Simulation summary

## CH3O(ads) on Ru(0001) at a preadsorbed p-cymene coverage of 0.6 nm⁻², 1.59 nm² cell, cymene: p-cymene
rev-vdW-DF2 results
remark: this method missed its lab check on clean surfaces
E_form (ref. CH4(g), H2O(g), H2(g)): 0.42 eV

## ZrO2 (T phase, P42/nmc symmetry), clamped to the polar phase's (101) plane at +1% biaxial strain, in its own lowest orientation
r2SCAN+rVV10 results
remark: this method missed its lab check
film energy relative to the polar orthorhombic phase (Pca2_1) film: 24.3 meV per formula unit

## OH on Se's site in free-standing monolayer GeSe (puckered)
HSE06 hybrid DFT results
remark: such sites, shapes and spins missed their lab check
net spin magnetic moment (q = +1): 0.0 Bohr magnetons
net spin magnetic moment (q = 0): 1 Bohr magnetons
net spin magnetic moment (q = -1): 0.0 Bohr magnetons

## SnSSe (S-Sn-Se from the top) on ZrS2 in the AbC BcA stacking, sites lettered from the bottom, anions in capitals, strained to a common lattice
DFT-LDA results
remark: not checked against measurements
vacuum-aligned VBM (upper-side vacuum): -6.285 eV
CB edge position vs. top vacuum level: -5.915 eV

## SiFN(CH3)2(ads) → N(CH3)2(ads) + SiF(ads) on mixed-terminated (Co/Si) CoSi2(110)
harmonic transition-state theory on rev-vdW-DF2 results
remark: this method missed its lab check on barriers
log₁₀(k_−1/s⁻¹), reverse step, per site with θ = 1 for each reacting adsorbate, T = 300 °C: 3.6

## O vacancy near the interface of Hf0.5Zr0.5O2 on SiO2 on Si(001), 0.9 Å into the amorphous SiO2 from interface 2, the first interface of SiO2 with Hf0.5Zr0.5O2, at a site bonded to 1 Si + 1 Zr
HISS results
remark: one site in one model; a metastable level in HSE06; the same calculation in HSE06 missed its lab check
Fermi energy relative to the Si VBM at which charge states +1 and 0 are equally stable: 0.26 eV

## ordered Hf0.5Zr0.5O2 (space group Pc), gallium–fluorine complex (Ga_Hf–F_O), polar orthorhombic phase, Hf and Zr in alternate (001) planes, charge +1, spin 1/2, on the O site with 2 Hf and 1 Zr at a mean 2.11 Å, about C1 symmetry, nucleus: O with 1 Hf at 2.05 Å and 2 Zr at 2.05 to 2.17 Å, 2.76 Å from the atom with the most spin
r2SCAN on HSE06 geometries results
remark: a lower, rearranged state exists; in a test radical the isotropic part was over 25% off the all-electron value
isotropic hyperfine interaction with the oxygen-17 nucleus: -8.99 MHz
axial component of the ¹⁷O hyperfine tensor, (A∥ − A_iso)/2: -7.04 MHz

## Si vacancy with added 3 H near the interface of SiO2 on the polar faces of 4H-SiC, 0.7 Å into the 4H-SiC from interface 1, the Si face, (0001), of 4H-SiC against SiO2
HISS results
remark: one site in one model; one charge is only metastable; the passivant doesn't stay bonded at the defect; the defect moves or rebonds away from this site; includes a wider rearrangement of the stack; its rebonding leaves an atom further out short of a bond; its depth differs with its charge; the same calculation in HSE06 missed its lab check
(+5/+4) charge transition level above the VBM of 4H-SiC: -0.20 eV
(+3/+1) charge transition level above the VBM of 4H-SiC: -0.56 eV

## low quartz (SiO2), sodium–aluminum complex (Na_i–Al_Si), charge +1, spin 1/2, about C1 symmetry, nucleus: Al with 4 O at 1.68 to 1.81 Å, part of the defect, 1.81 Å from the atom with the most spin
PBEsol on HSE06 geometries results
remark: HSE06, which gave the structure, may spread the hole too far; the isotropic part lacks core polarization
²⁷Al isotropic hyperfine coupling constant: -20.5 MHz
²⁷Al dipolar hyperfine coupling b (A∥ = a_iso + 2b): 0.38 MHz

## ZrSiO4 (space group I4_1/amd), hydrogen interstitial, charge +1, C1 symmetry, local vibrational mode: the 3rd highest of 4, a bend or wag of H across its bond to O, in a phonon gap
HSE06 at r2SCAN's lattice results
remark: its lab check passed, but had no case like this
harm. freq.: 818 cm^-1

## non-crystalline HfSiO4, reaction Hf-O + H2S → Hf-SH + H-O of one molecule with one Hf-O bond, at one 1.97 Å bond picked for a low product, with the attacked Hf bonded to 6 O, and the leaving O to 2 Hf at an angle of 107° to the bond
r2SCAN+rVV10 results
remark: barely checked against measurements; a learned potential made the glass; other bonds change too; probably about 0.2 eV too low, to judge by coupled cluster on molecules; the search is unsure in glasses with a metal; the attacked bond doesn't fully break
TS energy (relative to the isolated molecule and bare glass): -0.16 eV

## amorphous 3:1:1 indium-gallium-zinc oxide, Zn atom (with a share of the trapped electrons; neighbours O at 1.98 and 1.99 Å; nearest metal In at 2.55 Å; 5.41 Å from the defect) at interstitial H (charge -1; as a hydroxyl; nearest metals Ga at 2.5 Å, In at 2.7 Å, Ga at 2.7 Å, In at 2.9 Å and Ga at 3.1 Å)
LAK ΔSCF on r2SCAN geometries results
remark: not checked against measurements; a learned potential made the glass; it may ionize in a larger cell; metals trap two of the electrons, and in HSE06 such forms are almost never as stable as charge +1; includes a lasting rearrangement of the glass; without the cell's charged background, about 0.2 eV higher per unit of positive charge
Zn 2p core-level shift (CLS) from the mean Zn binding energy in the pristine film: 0.24 eV

## amorphous Ga-Zn oxide (Ga:Zn = 1:5), O atom (bonded to 1 Ga and 2 Zn; 1.65 Å from the defect) at interstitial H (charge -1; as a hydroxyl; nearest metals Zn at 2.3 Å, Zn at 2.4 Å, Zn at 2.5 Å, Ga at 2.5 Å and Zn at 2.7 Å)
r2SCAN meta-GGA results
remark: such values missed their lab check; a learned potential made the glass; metals trap two of the electrons, and in HSE06 such forms are almost never as stable as charge +1; includes a lasting rearrangement of the glass
C_Q(¹⁷O): 4.08 MHz
ηQ: 0.44

## Ga_As substitutional defect near the Al2O3/In0.5Ga0.5As(001) interface (cation-terminated In0.5Ga0.5As face), 2.6 Å into the In0.5Ga0.5As from interface 1, the upper cation-terminated (001) face of In0.5Ga0.5As against Al2O3, at a site bonded to 2 Ga + 2 In
r2SCAN meta-GGA results
remark: one site in one model; includes a wider rearrangement of the stack; not converged with the cell's size; its depth differs with its charge; the same calculation in HSE06 missed its lab check
effective correlation energy U_eff at charge state +1: -0.60 eV
effective correlation energy U_eff at charge state 0: 1.11 eV

## otherwise H-terminated Si(001)-(2×1), reaction F* + H* → HF(g) (recombinative desorption) at facing atoms of two dimer rows (Ge-F and Ge-H), 2.36 nm² cell
r2SCAN+rVV10 results
remark: a state with two lone dangling bonds may have a lower, spin-polarized form; its k-points omit Γ, so the gap may be too wide
highest occupied level of the slab relative to the vacuum level after the reaction and removal of any gaseous product: -5.12 eV
position of the reacted slab's lowest empty electronic state relative to E_vac after release of any product gas: -4.10 eV

## amorphous Ga2O3 (a-Ga2O3), O atom (bonded to 3 Ga; 1.82 Å from the defect) at an O vacancy (charge +2; the missing O was bonded to 3 Ga; nearest metals Ga at 1.7 Å, Ga at 2.1 Å, Ga at 2.8 Å, Ga at 3.1 Å and Ga at 3.6 Å)
HSE06 on r2SCAN geometries results
remark: such values missed their lab check; a learned potential made the glass; includes a lasting rearrangement of the glass
C_Q(¹⁷O): 6.95 MHz